DFT results

Heusler FeCo$_2$Si, (001) biaxial strain, ε = -1% by PBEsol → net magnetization 1.3 μ_B/atom [measured: unstrained FeCo2Si (L2_1, Fm-3m): saturation moment per atom 1.5 μB (ordered bulk samples)]